Formula  Case  Functional  Remark  Result
R3m InGaZnO4 with H substituted for 1% of the O atoms (4.9×10²⁰ cm⁻³)  Ga and Zn in different layers, q = 0 dopant with periodic images, nearest neighbors 1 Ga and 3 Zn, r2SCAN lattice of the undoped host, no SOC  r²SCAN  the same calculation in HSE06 missed its lab check  absorption-edge blueshift of the pristine host in the rigid-band approximation (RBA) at equivalent electron doping 0.794 eV; Drude effective mass of the dopant-free host with as many conduction electrons, modelled with rigid bands 0.354 m0; unscreened plasma frequency ħω_p (rigid-band model of the undoped host, same electron density) 1.38 eV
F-43m CdTe host with nitrogen incorporated at 6.25% of the tellurium lattice positions (9.0×10²⁰ cm⁻³)  periodic doping, neutral charge state, lattice vectors held at pristine r2SCAN+rVV10 values, SOC off  HSE06 on r²SCAN geometries  this method missed its lab check  absorption-edge blueshift 0.013 eV; optical effective mass of the valence-band holes 0.668 m0; unscreened plasma frequency 1.37 eV
F-43m CdTe host with lithium incorporated at 6.25% of the cadmium lattice positions (9.0×10²⁰ cm⁻³)  periodic doping, neutral charge state, lattice vectors held at pristine r2SCAN+rVV10 values, SOC off  TASK on r²SCAN geometries  the same calculation in HSE06 missed its lab check  absorption-edge blueshift 0.500 eV; optical effective mass of the valence-band holes 0.679 m0; unscreened plasma frequency 1.35 eV
wurtzite CdS (P63mc) with Ga on 1.39% of the Cd sites (2.8×10²⁰ cm⁻³)  periodic array of neutral dopants, at the undoped r2SCAN+rVV10 lattice, no spin-orbit coupling  TASK on r²SCAN geometries  the same calculation in HSE06 missed its lab check  absorption-edge blueshift of the pristine host in the rigid-band approximation (RBA) at equivalent electron doping 0.664 eV; Drude effective mass of the dopant-free host with as many conduction electrons, modelled with rigid bands 0.332 m0; unscreened plasma frequency ħω_p (rigid-band model of the undoped host, same electron density) 1.07 eV